A Zn atom (with a share of the trapped electrons; neighbours O at 1.96 and 2.01 Å; nearest metal Ga at 2.51 Å; 1.53 Å from the defect) at an O vacancy (charge 0; the missing O was bonded to 1 In, 2 Ga and 1 Zn; nearest metals Zn at 1.5 Å, Ga at 1.7 Å, Ga at 2.3 Å, In at 2.4 Å and Ga at 3.7 Å) in low-density amorphous InGaZnO₄ (5.53 g/cm³) was studied in r2SCAN meta-GGA (remark: not checked against measurements; a learned potential made the glass; with the core hole its sign may differ), where its ΔEB(Zn 1s, initial state) with respect to the pristine-film Zn average equals 0.88 eV and its initial-state Zn 1s core-level shift (CLS) from the same atom's binding energy in the pristine structure equals 0.73 eV.